Simulation summary

1. Ir8Ni [I4/mmm, #139]: PBEsol (remark: without LO-TO splitting) ω_max(Γ) 204 1/cm
2. SnSiSe [P4/nmm, #129]: LDA D(E) averaged from about 0.2 eV below to about 0.2 eV above EF 0.288 states/eV per atom
3. SrMg2InGe [I4mm, #107], under 1.5 GPa: r2SCAN mean atomic volume 24.6 A^3/atom
4. Cs2GeCl2At2 [I4/mmm, #139]: SCAN mean atomic volume 40.0 A^3/atom
5. La3Cu4Al4 [I-43m, #217]: PBEsol reflectance at 589 nm 63.09 %, refractive index at 589 nm 3.178, k (589 nm) 4.122, refractive index at 193 nm 0.999, k (193 nm) 1.833
6. KGaSe2 [I-42d, #122]: HSE06 theoretical density 3.770 g/cm^3, average nearest-neighbor distance ⟨dNN⟩ 2.631 Å, lattice parameter a 7.249 Å, average of the 4 shortest interatomic distances from the Ga site 2.418 Å
7. Hf2TeSe6 [P-31m, #162]: GW (G0W0 from HSE06) calculated smallest direct gap 2.400 eV
8. Pd7Ag [Fm-3m, #225]: EAM (force field) polycrystalline longitudinal sound velocity 4.544 km s⁻¹, polycrystalline transverse sound velocity 1.965 km s⁻¹, ΘD (elastic) 268.3 K
9. In5AlP5Sb [Pmm2, #25], uniaxially strained by -1% along [100]: r2SCAN average electron effective mass 0.09 m0
10. MgTe [F-43m]: HSE06+D3 theoretical density 3.813 g/cm^3, average nearest-neighbor distance ⟨dNN⟩ 2.780 Å, lattice parameter a 6.420 Å, shortest interatomic distance involving Mg 2.780 Å [measured: a = 6.42 Å (zincblende); MgTe (wurtzite, P63mc): density = 3.85 g/cm³]
11. Nb [Im-3m], -0.8% biaxial strain in the (110) plane: PBEsol (remark: doubtful: two programs disagree under PBEsol) refractive index at 589 nm 2.910 [measured: unstrained Nb (Im-3m): refractive index = 2.36 (at 751 nm)]
12. MnRu2Al3 [P4/mmm, #123], cell parameters taken from MnFe2Al3: PBEsol (remark: doubtful) MCA energy (positive for easy-axis anisotropy) -0.006 meV/atom, MAE per unit volume (positive for easy-axis anisotropy) -0.084 MJ/m³
13. CoAuCuBi3 [P-3m1]: r2SCAN lattice parameter a 4.338 Å, unit-cell parameter c 16.07 Å, theoretical density 12.00 g/cm^3, average nearest-neighbor distance ⟨dNN⟩ 2.696 Å, shortest Cu–neighbor distance in the first coordination shell 2.542 Å, longest Cu–X distance (X = first-shell neighbor) 2.848 Å
14. Ga2SSe2 [C2/m, #12], cell parameters taken from Sc2SSe2: TASK orientationally averaged effective hole mass (harmonic average) 0.668 m0
15. CaTeF6 [C2/m]: PBEsol mean atomic volume 20.2 A^3/atom
16. Cd3SeTe2 [P-3m1, #164]: r2SCAN calculated bandgap energy 0.00 eV
17. LaOBr [P4/nmm, #129], cell parameters taken from YOBr: r²SCAN+D3(BJ) orientationally averaged effective hole mass (harmonic average) 0.783 m0
18. CsAgS3 [C2/c, #15]: PET-OMat-S (machine-learned potential) mean atomic volume 30.9 A^3/atom
19. RuCo2Si4 [R-3m, #166]: r2SCAN D(E) averaged from about 0.2 eV below to about 0.2 eV above EF 0.479 states/eV per atom
20. Ge7Si2C [R3m], at 12 GPa: HSE06 D(E) averaged from about 0.2 eV below to about 0.2 eV above EF 0.060 states/eV per atom
21. NbMnRuGa [F-43m, #216], -4.5% biaxial strain in (001), no Poisson relaxation: PBEsol+DMFT largest long-lived d-shell local moment in the paramagnetic state 0.853 μB, largest instantaneous d-electron local moment 2.043 μB, quasiparticle mass renormalisation 1.638
22. WMoTe4 [Cmm2, #35]: rMS-RPBEl calculated smallest direct gap 1.053 eV
23. FePt2Ni [P4/mmm]: EAM (force field) mean atomic volume 12.7 A^3/atom
24. InAl2NAs2 [P3m1, #156], cell parameters taken from InGa2NAs2: HSE06 calculated bandgap energy 0.00 eV
25. SrCuO2 [Cmcm], at 20 GPa: r2SCAN longest Cu–X distance (X = first-shell neighbor) 1.907 Å, volume change -14.69 %
26. BaLaFeBiO6 [Cm, #8]: r2SCAN D(E) averaged from about 0.2 eV below to about 0.2 eV above EF 0.084 states/eV per atom, spin polarization P close to the Fermi level -32.96 %, maximum atom-resolved spin moment 3.890 μB
27. Ru2CoPt4Ag [P4/mmm]: r2SCAN magnetic moment per atom 0.85 μB/atom
28. Co2NiPt2 [R3m, #160]: HSE06 mean atomic volume 13.6 A^3/atom
29. Cu7S5SeTe [R3m, #160], under 6 GPa: r2SCAN lattice parameter a 3.570 Å, unit-cell parameter c 66.27 Å, theoretical density 5.527 g/cm^3, average nearest-neighbor distance ⟨dNN⟩ 2.216 Å, shortest Te–neighbor distance in the first coordination shell 2.499 Å, longest Te–X distance (X = first-shell neighbor) 2.516 Å
30. ScTi2NiO6 [R3, #146]: SevenNet-0 (machine-learned potential) mean atomic volume 10.8 A^3/atom
31. Pb2SnHgSe4 [P2/m]: HSE06 calculated bandgap energy 0.00 eV
32. Ba2CaRuS6 [I4/m, #87]: MACE-MPA-0 (machine-learned potential) incompressibility 57 GPa